Calculated properties

1. RuSi2 (space group P4/mmm): SCAN 589 nm reflectivity 34.30 %, real part of the complex refractive index at 589 nm 3.385, extinction coefficient k at 589 nm 1.175, real part of the complex refractive index at 193 nm 2.708, extinction coefficient k at 193 nm 2.541